- a 3-atom Rh cluster on α-cristobalite SiO2(101) with 4.9 single silanols per nm²: r²SCAN+rVV10 (remark: this method missed its lab check; reactions weren't searched for, so a lower one may exist) energy of a form that breaks surface bonds, relative to the lowest intact form -0.62 eV